- Na<sub>2</sub>FeH<sub>2</sub>F<sub>8</sub> (C2/m): r2SCAN+U shifted to the HSE06 gap refractive index extrapolated to infinite wavelength 1.55, high-frequency relative permittivity 2.39, RI at 589 nm 1.58, birefringence in the long-wavelength limit 0.117, 589 nm birefringence 0.145, Abbe number (ν<sub>d</sub>) 15
- HfOsIrGa (F-43m): DFT (r2SCAN) formation energy from the elements -0.67 eV per atom
- Sc<sub>2</sub>CuAu<sub>2</sub>ZnAl<sub>2</sub> (P-4m2): DFT (r2SCAN) average QTAIM atomic volume of Sc 10.4 Å^3, average QTAIM atomic volume of Cu 17.1 Å^3, average QTAIM atomic volume of Au 27.2 Å^3, average QTAIM atomic volume of Zn 17.7 Å^3, average QTAIM atomic volume of Al 10.8 Å^3
- La<sub>2</sub>InSn<sub>2</sub> (P4/mbm): DFT (r2SCAN) abs. cross section per particle volume (small sphere in water, 400–700 nm) 14 μm²/μm³, abs. cross section per particle volume (small sphere in water, 700–1350 nm) 5.0 μm²/μm³